Simulation summary

When the yttrium palladium zinc germanide YPdZnGe2 (I-4m2, tetragonal) is calculated with r2SCAN, the unit cell dimension a is 4.095 Å, the c is 10.71 Å, the density ρ is 7.504 g/cm3 and the average nearest-neighbor distance ⟨dNN⟩ is 2.605 Å.

We ran r2SCAN on bct Si (I4/mmm) and found that its unit cell dimension a is 6.649 Å, its c is 3.842 Å, its density ρ is 2.197 g/cm3, its average nearest-neighbor distance ⟨dNN⟩ is 2.342 Å, its distance from silicon to the closest atom in its first coordination shell is 2.342 Å and its longest Si bond length in the first coordination shell is 2.378 Å. When Si (Fd-3m) is measured, the density is 2.3 g/cm³ (bulk).

We ran r2SCAN+rVV10 on Mo4S3SeTe4 (P3m1, trigonal) (+0.8% biaxial strain in the (0001) plane) and found that its unit cell dimension a is 3.388 Å, its c is 26.71 Å, its density ρ is 6.685 g/cm3, its average nearest-neighbor distance ⟨dNN⟩ is 2.585 Å, its distance from sulfur to the closest atom in its first coordination shell is 2.452 Å and its longest S bond length in the first coordination shell is 2.460 Å.

When Bi2O7Si2 (C2/m, monoclinic) (at 12 GPa) is calculated with r2SCAN, the unit cell dimension a is 6.955 Å, the unit cell dimension b is 7.994 Å, the c is 4.765 Å, the density ρ is 7.408 g/cm3 and the average nearest-neighbor distance ⟨dNN⟩ is 1.727 Å.

When the Ni-Au-Ga compound Ni2AuGa (P4/mmm, tetragonal) (+2.4% biaxial strain in the (001) plane) is calculated with r2SCAN, the unit cell dimension a is 3.895 Å, the c is 3.458 Å, the density ρ is 12.16 g/cm3, the average nearest-neighbor distance ⟨dNN⟩ is 2.604 Å, the distance from gallium to the closest atom in its first coordination shell is 2.604 Å and the longest Ga bond length in the first coordination shell is 2.754 Å.

We ran r2SCAN on the indium gallium aluminum arsenide InGa2AlAs4 (I-42m, tetragonal) and found that its unit cell dimension a is 5.776 Å, its c is 11.56 Å, its density ρ is 5.002 g/cm3 and its average nearest-neighbor distance ⟨dNN⟩ is 2.478 Å.

We ran r2SCAN on the calcium cadmium copper arsenide Ca3Cd2Cu2As4 (P-3m1, trigonal) (-0.75% biaxial strain in the (11-20) plane) and found that its unit cell dimension a is 4.243 Å, its c is 15.03 Å, its density ρ is 5.438 g/cm3, its average nearest-neighbor distance ⟨dNN⟩ is 2.678 Å, its distance from cadmium to the closest atom in its first coordination shell is 2.646 Å and its longest Cd bond length in the first coordination shell is 3.106 Å.

When zincblende GeSi (at 4.5 GPa) is calculated with r2SCAN, the unit cell dimension a is 5.456 Å, the density ρ is 4.119 g/cm3, the average nearest-neighbor distance ⟨dNN⟩ is 2.363 Å, the distance from germanium to the closest atom in its first coordination shell is 2.363 Å, the longest Ge bond length in the first coordination shell is 2.363 Å and the volume change is -4.657 %.

When the Ca-Au-Zn compound CaAuZn3 (I4mm, tetragonal) is calculated with r2SCAN, the unit cell dimension a is 4.137 Å, the c is 11.24 Å, the density ρ is 7.480 g/cm3 and the average nearest-neighbor distance ⟨dNN⟩ is 2.659 Å.

We ran HSE06 on the V-Mn-Al compound VMnAl2 (F-43m, cubic) and found that its unit cell dimension a is 5.845 Å, its density ρ is 5.316 g/cm3, its average nearest-neighbor distance ⟨dNN⟩ is 2.531 Å, its distance from vanadium to the closest atom in its first coordination shell is 2.531 Å and its longest V bond length in the first coordination shell is 2.531 Å.

We ran r2SCAN on the Pd-Pt-Ag compound Pd4PtAg4 (I4/mmm, tetragonal) (-2% uniaxial strain along [001]) and found that its unit cell dimension a is 8.621 Å, its c is 3.835 Å, its density ρ is 12.26 g/cm3, its average nearest-neighbor distance ⟨dNN⟩ is 2.781 Å, its distance from silver to the closest atom in its first coordination shell is 2.781 Å and its longest Ag bond length in the first coordination shell is 2.924 Å.

We ran HSE06 on K2Ag2ThS4 (C2/m) (+1.6% uniaxial strain along [100]) and found that its unit cell dimension a is 15.39 Å, its unit cell dimension b is 4.175 Å, its c is 7.743 Å, its density ρ is 4.692 g/cm3, its average nearest-neighbor distance ⟨dNN⟩ is 2.760 Å and its distance from silver to the closest atom in its first coordination shell is 2.558 Å.